When osmium impurity atoms dissolved in tantalum(III) nitride (TaN) in P-6m2 (element-rich limits at μi = μi(pure element) or where a vacancy formation energy reaches zero, other compounds neglected) is calculated with optB86b-vdW on r²SCAN geometries (remark: the same calculation in r2SCAN missed its lab check), the equilibrium activation energy of diffusion by Ta vacancies, from its most stable site (Ta-rich) is 6.25 eV and the equilibrium activation energy of diffusion by Ta vacancies, from its most stable site (N-rich) is 3.58 eV.
We ran binary-encounter-Bethe (BEB) theory on G0W0 levels//ωB97X-D3(BJ) on gaseous AsCl2(NEtMe) (name: dichloro(ethylmethylamino)arsine) (remark: not checked against measurements) and found that its total electron-impact ionization cross section at 10 eV is 0.0793 Å², its total electron-impact ionization cross section at 12 eV is 0.763 Å², its total electron-impact ionization cross section at 15 eV is 3.23 Å², its total electron-impact ionization cross section at 20 eV is 8.28 Å², its total electron-impact ionization cross section at 30 eV is 15.4 Å² and its total electron-impact ionization cross section at 50 eV is 20.9 Å².
We ran r²SCAN+rVV10 on one H2O molecule in glassy GeSe2 (at the transition state in the bottleneck of one simulation cell, centered 2.38 Å from the nearest atom of the unperturbed glass, shortest contact H···Se 2.55 Å) (remark: a learned potential made the glass) and found that its Bader charge of the molecule is -0.04 e, its longest bond length in the molecule is 0.971 Å, its largest displacement of an atom of the glass is 1.12 Å and its strain energy of the glass is 0.23 eV.
When the recoil ejection of F from the surface of bixbyite-structure In2O3(111) carrying 3.4 bridging F per square nanometre after fluorination (F atom 0.32 Å below the topmost atom, with 3 F-In bonds to the surface, recoil along the outward surface normal, 1.78 nm² cell, 0 K) is calculated with r2SCAN, the mean length of its F-In bonds to the surface (before the kick) is 2.32 Å, the Bader charge of the kicked F (before the kick) is -0.78 e and the mean Bader charge of the In bonded to it (before the kick) is 1.97 e.
We ran DD-r²SCAN on a complex of a vacancy on the Ga sublattice and a Ti atom occupying a Ga lattice site in monoclinic gallium sesquioxide (minimum-energy configuration at every charge state) (remark: not checked against measurements) and found that its lowest principal value of the elastic dipole (positive if it expands the crystal) (charge -2, Fermi level at the valence band top) is -7.4 eV, its middle principal value of the elastic dipole (positive if it expands the crystal) (charge -2, Fermi level at the valence band top) is 4.6 eV and its highest principal value of the elastic dipole (positive if it expands the crystal) (charge -2, Fermi level at the valence band top) is 10.2 eV.
We ran r²SCAN on r²SCAN+rVV10 geometries on the reaction Si-N + H2 → Si-H + H-N of one molecule with one Si-N bond in amorphous Hf2Si2O5N2 (at one 1.68 Å bond picked as typical, with the attacked Si bonded to 2 O and 2 N, and the leaving N to 2 Si and 1 Hf at angles of 126° and 134° to the bond) (remark: not checked against measurements; a learned potential made the glass; the search is unsure in glasses with a metal) and found that its energy of the molecule beside the bond before it reacts (relative to the free gas and the empty glass) is 1.04 eV.
When solid Cr(py)(CO)3 (molecular crystal, space group P21/c, 4 formula units per primitive cell) is calculated with rev-vdW-DF2, the mean Cr-C bond length is 2.066 Å, the mean Cr-N bond length is 2.200 Å, the shortest intermolecular N-H contact is 2.35 Å, the shortest intermolecular O-H contact is 2.49 Å, the shortest intermolecular N-C contact is 3.25 Å and the shortest intermolecular Cr-C contact is 4.21 Å.
We ran HSE06 on Mg on Al's site next to Y on Al's site in alpha-Al2O3 in R-3c (charge 0, spin 1/2, about C1 symmetry, nucleus: Al with 6 O at 1.85 to 1.96 Å, 1.96 Å from the atom with the most spin) (remark: the isotropic part lacks core polarization) and found that its principal ²⁷Al hyperfine value (smallest in size) is -8.63 MHz, its principal ²⁷Al hyperfine value (middle in size) is -14.5 MHz and its principal ²⁷Al hyperfine value (largest in size) is -14.7 MHz.
We ran r²SCAN+rVV10 on rescaled PBEsol geometries on the solute element Cu at the (111)-oriented free surface of iridium (Ir) in Fm-3m (unreconstructed stepped (332) slab, type-B close-packed step edge with a triangular microfacet, terraces 12.5 Å across, 8.1 Å of step per Cu impurity, with Cu on an outermost-layer Ir site at the centre of the terrace taken as zero) (remark: not checked against measurements) and found that its site energy (in place of a step-edge Ir atom) is -0.49 eV, its site energy (in place of a top-layer Ir atom at the step's foot) is 0.42 eV, its site energy (attached to the step as an adatom, with the extra Ir atom at the bulk's energy) is -0.32 eV and its site energy (as an adatom on the terrace, with the extra Ir atom at the bulk's energy) is 0.33 eV.
When substitutional Cu on the Si site at the Si-core 90° Shockley partial in carborundum (SiC) in F-43m (Burgers vector 1/6⟨112⟩, line along ⟨110⟩, glide plane (111), core structure: glide set, with the double-period reconstruction, one defect per 12.3 Å of line) is calculated with HSE06 on r²SCAN geometries (remark: not checked against measurements), the most stable charge state (at the core, Fermi level at mid-gap) is 0.00 e, the most stable charge state (in the bulk, Fermi level at mid-gap) is 0.00 e, the transition level above the bulk valence band (+1/0, at the core) is 0.94 eV, the transition level above the bulk valence band (0/-1, at the core) is 1.67 eV, the transition level above the bulk valence band (+1/0, in the bulk) is 0.16 eV and the transition level above the bulk valence band (0/-1, in the bulk) is 1.39 eV.
When an Os atom occupying an Al lattice site in w-aluminium nitride (charge 0, spin 1/2, about Cs symmetry, nucleus: Al with 4 N at 1.85 to 1.89 Å, 3.26 Å from the atom with the most spin, mean of 2 alike) is calculated with HSE06, the quadrupole coupling eQVzz/h of ²⁷Al is -2.45 MHz, the field-gradient asymmetry η is 0.14, the net spin on the atom (in its Voronoi cell) is 0.019 electrons, the net s spin on the atom (in its PAW sphere) is 0.003 electrons, the net p spin on the atom (in its PAW sphere) is 0.004 electrons and the net d spin on the atom (in its PAW sphere) is 0.004 electrons.
When a free-standing (111) film of 6 cation layers cut from polar orthorhombic (Pca21) ZrO2 (polar axis c, with 1 × (OH⁻ added on the positive face and H⁺ added on the negative face), doped with 1 Ti for Zr per 46 Å² cell, dopants in the outermost cation layer at the polarization's negative face) is calculated with r²SCAN+rVV10 (remark: not checked against measurements), the mean change on doping in the bond vectors of cation layer 1 (counted from the polarization's positive face) is 0.00 Å, the mean change on doping in the bond vectors of cation layer 2 (counted from the polarization's positive face) is 0.00 Å, the mean change on doping in the bond vectors of cation layer 3 (counted from the polarization's positive face) is 0.00 Å, the mean change on doping in the bond vectors of cation layer 4 (counted from the polarization's positive face) is 0.01 Å, the mean change on doping in the bond vectors of cation layer 5 (counted from the polarization's positive face) is 0.02 Å and the mean change on doping in the bond vectors of cation layer 6 (counted from the polarization's positive face) is 0.11 Å.
We ran RPBE on r²SCAN geometries on Ni_i diffusion in elemental tantalum (Ta) in P4_2/mnm (remark: not checked against measurements; a lower path may be missing) and found that its solution energy at the highest saddle (against bulk Ni) is 2.37 eV.
We ran HSE06 on r²SCAN geometries on an H atom (of a hydroxyl; nearest O at 0.970 and 1.99 Å; its O has Zn at 1.96 Å (which has 4 O), Zn at 2.13 Å (5 O)) at interstitial H (charge -1; as a hydroxyl; nearest metals Zn at 2.3 Å, Zn at 2.4 Å, Ga at 2.5 Å, Ga at 2.6 Å and Zn at 2.7 Å) in amorphous oxide with a metal composition of In:Ga:Zn = 2:3:1 (remark: such values missed their lab check, which had only other elements; a learned potential made the glass; metals trap two of the electrons, and in HSE06 such forms are almost never as stable as charge +1) and found that its quadrupole coupling C_Q of ²H is 0.285 MHz and its field-gradient asymmetry η is 0.05.
When the ligand transfer F* + Zn(acac)2 → acac* + ZnF(acac), which hands acac to the added Al atom (originally bonded to 5 F) on α-AlF3(01-12) with an added AlF3 monomer (lateral cell area of 1.92 nm²) is calculated with r²SCAN+rVV10 (remark: not checked against measurements; the product has a lower form), the reaction energy (from the separated reactants to the separated products) is 0.30 eV.
When SiH3 adsorbed on Si-terminated NiSi2(111) precovered with 5.2 CH2CHCH2 per nm² (1.15 nm² cell) is calculated with rev-vdW-DF2 (remark: the surface itself rearranges; the layer has a lower arrangement that the search missed; the search may have missed a lower arrangement of the layer), the net Bader charge on the adsorbate is -0.03 e, the work function change on adsorption is 0.08 eV and the highest harmonic wavenumber of the adsorbate is 2190 cm-1.
When zinc blende AlN with Sr on 8.33% of the cation sites and Hf on 8.33% of the cation sites (stress-free, one quasi-random Al40Sr4Hf4N48 cell) is calculated with LDA (remark: not checked against measurements), the energy relative to the wurtzite phase is 49.4 meV per formula unit.
We ran r2SCAN on an O atom (neighbours Ga at 1.86 Å (which has 5 O), Ga at 2.01 Å (5 O), In at 2.11 Å (5 O); H at 2.21 Å; 2.21 Å from the defect) at an O vacancy with one H 2.6 Å away (charge -1; as H on metal; the missing O was bonded to 1 In, 1 Ga and 1 Zn; the metals nearest to the vacant site are In at 1.5 Å, Ga at 1.6 Å, Ga at 2.6 Å, Ga at 3.5 Å and Ga at 3.6 Å) in amorphous InGaZnO4 (remark: not checked against measurements; a learned potential made the glass; the structure isn't a minimum in HSE06; metals trap two of the electrons, and in HSE06 such forms are almost never as stable as charge +1; without the cell's charged background, about 0.2 eV higher per unit of positive charge; with the core hole its sign may differ) and found that its initial-state O 1s binding-energy shift (relative to its element's mean in the defect-free film) is -0.88 eV and its initial-state O 1s binding-energy shift (relative to the same atom without the defect) is -0.88 eV.
We ran BEEF-vdW on rev-vdW-DF2 geometries on an ordered monolayer of the carboxylic acid C13H26O2 (R-COOH → RCOO* + ½ H2, R = dodecyl) on bare RuAl(110) surface (areal density 5.32 nm⁻², 2-molecule supercell) (remark: not checked against measurements; r2SCAN+rVV10's magnetism here may be an artefact) and found that its reaction energy per molecule (from the uncoated surface and the gas, negative if favourable) is -1.58 eV and its work function of the uncoated surface is 4.91 eV.
When a T-phase (P42/nmc) ZrO2 (112) film with 8 layers of metal ions and vacuum on both sides (1 adsorbed H2O per face per 37 Å² surface unit cell, indices based on a 3.6 × 3.6 × 5.2 Å unit cell) is calculated with PBEsol on r²SCAN+rVV10 geometries (remark: the same calculation in r2SCAN+rVV10 missed its lab check; the bare film is only metastable; it may have no barrier to the lower form; only metastable), the energy change from the bare film (per H2O taken up, negative if favorable) is -2.147 eV.
We ran harmonic transition-state theory on optB88-vdW//rev-vdW-DF2 on CoH(PF3)3(ads) → Co(PF3)3(ads) + H(ads) on CoSi2(110) with mixed Co/Si termination (remark: the same calculation in rev-vdW-DF2 missed its lab check on barriers) and found that its log10 of the forward rate constant in s⁻¹ (200 °C) is 10.9, its log10 of the forward rate constant in s⁻¹ (300 °C) is 11.4, its log10 of the forward rate constant in s⁻¹ (400 °C) is 11.8 and its log10 of the backward rate constant in s⁻¹ (300 °C, per site at unit coverages) is 9.2.
When diffusion of the pair of substitutional Co and a vacancy on Si sites along the (114)[1-10] symmetric tilt grain boundary in C11b WSi2 is calculated with PBEsol (remark: not checked against measurements), the migration barrier (along [1-10]) is 2.37 eV, the migration barrier (along [22-1]) is 4.39 eV, the migration barrier in the easiest direction minus the bulk's is 1.99 eV and the migration barrier in the easiest direction minus the bulk's, plus the segregation energy is -2.73 eV.
When the gas-phase abstraction Ni(EtCp)2 + OH → Ni(cyclo[C(CH2CH2)CHCHCHCH])(EtCp) + H2O is calculated with PBE0-D3(BJ) on a saddle from the learned potential OrbMol-v2 (remark: not checked against measurements; DFT didn't confirm this saddle), the transition-state electronic energy relative to the separated reactants (doublet path) is 27.2 kJ/mol.
We ran HISS on a Ge vacancy with added 3 H near the interface of pseudomorphic Si0.5Ge0.5 on Si(001) (distance from interface 1 into the Si0.5Ge0.5: 3.5 Å) (remark: one site in one model; a nearby site is lower; a lower state of another sort isn't counted; not checked against measurements) and found that its binding energy (positive if bound) relative to 3 free H atoms (charge 0 before and after) is 8.90 eV and its binding energy (positive if bound) relative to 3 free H atoms (Fermi level at the VBM of Si0.5Ge0.5) is 8.90 eV.
We ran r2SCAN on an extra Rh atom in amorphous Nb2O5 (Fermi level at mid-gap) (remark: not checked against measurements; a learned potential made the glass) and found that its most stable charge state is 3 e.
When C at an interstitial site near the interface between (0001)-oriented 4H-SiC and its Al2O3 overlayer (1.1 Å deep in a-Al2O3 on Si-face 4H-SiC (0001), interface 1, bonded to 1 Al and 2 O in charge state +2, to 3 Al and 1 O in charge state -2) is calculated with HSE06 (remark: one site in one model; a metastable level; includes a wider rearrangement of the stack; the defect moves or rebonds away from this site; not converged with the cell's size; its depth differs with its charge; this method missed its lab check), the transition level above valence band of 4H-SiC (-1/-2) is 1.78 eV, the transition level below conduction band of 4H-SiC (-1/-2) is 1.35 eV, the transition level above valence band of amorphous Al2O3 (-1/-2) is 3.49 eV and the transition level below conduction band of amorphous Al2O3 (-1/-2) is 1.94 eV.
We ran HSE06 on r²SCAN+rVV10 geometries on P42/nmc-phase Hf0.25Zr0.75O2 whose cation sites are 3.12% Ba and whose O sites are 1.56% vacant, the vacancies compensating the dopant (zero pressure, one Zr24Hf7BaO63 SQS) (remark: not checked against measurements) and found that its highest filled level relative to the polar Pca21 phase's (aligned at the anions) is -0.04 eV and its lowest empty level relative to the polar Pca21 phase's (aligned at the anions) is 0.24 eV.
When the recoil ejection of O from the surface of pristine Cu2O(111) (T = 0 K, cell area A = 1.24 nm², E_recoil = 7.456 eV, outward and ⊥ surface, O bound to 4 substrate Cu atoms, height −1.14 Å relative to the topmost atom, single trajectory) is calculated with r²SCAN molecular dynamics, the kinetic energy of the O along the normal (at 5.78 fs) is 6.82 eV, the kinetic energy of the O along the normal (at 11.86 fs) is 6.08 eV, the kinetic energy of the O along the normal (at 17.33 fs) is 4.79 eV, the kinetic energy of the O along the normal (at 25.28 fs) is 2.65 eV, the kinetic energy of the O along the normal (at 36.19 fs) is 1.45 eV and the kinetic energy of the O along the normal (at 48.06 fs) is 0.90 eV.
We ran DD-PBE0 on HSE06 geometries on a complex of H in an interstitial position and substitutional Ag in elemental silicon-I (charge 0, spin 1, about C3v symmetry, nucleus: Si with 4 Si at 2.35 to 2.36 Å, 5.8 Å from the atom with the most spin, mean of 6 alike) (remark: not fully relaxed) and found that its net spin on the atom (in its Voronoi cell) is 0.015 electrons.
When tetragonal (P42/nmc) ZrO2 with Tb on 12.5% of the cation sites and compensating vacancies on 3.12% of the O sites (stress-free, one quasi-random Zr28Tb4O62 cell) is calculated with r²SCAN+rVV10 (remark: this method missed its lab check), the mean static permittivity (at fixed strain) is 35.8, the lowest principal static permittivity (at fixed strain) is 28.4, the middle principal static permittivity (at fixed strain) is 35.6 and the highest principal static permittivity (at fixed strain) is 43.3.
When a complex of an Al atom occupying a Hf lattice site and an Al atom occupying a Hf lattice site in baddeleyite-type hafnium(IV) oxide (charge -1, spin 1/2, about C1 symmetry, nucleus: O with 1 Al at 1.85 Å and 2 Hf at 2.17 to 2.20 Å, 2.38 Å from the atom with the most spin) is calculated with PBEsol on HSE06 geometries (remark: this charge is never the stable one), the isotropic ¹⁷O hyperfine coupling a is -32.8 MHz, the axial ¹⁷O hyperfine coupling b (A∥ = a + 2b) is -39.3 MHz, the quadrupole coupling eQVzz/h of ¹⁷O is -2.82 MHz and the net spin on the atom (in its Voronoi cell) is 0.251 electrons.
When an In atom (bonded to 5 O; 3.63 Å from the defect) at an O vacancy holding one H (charge +1; as H on metal; the missing O was bonded to 4 In; nearest metals In at 2.1 Å, In at 2.3 Å, In at 2.5 Å, In at 2.6 Å and Ga at 3.3 Å) in amorphous In-Ga-Zn oxide (In:Ga:Zn = 4:1:1) is calculated with r2SCAN (remark: such values missed their lab check, which had only other elements; a learned potential made the glass; the sign means little, as η is near 1), the quadrupole coupling C_Q of ¹¹⁵In is 203 MHz and the field-gradient asymmetry η is 0.91.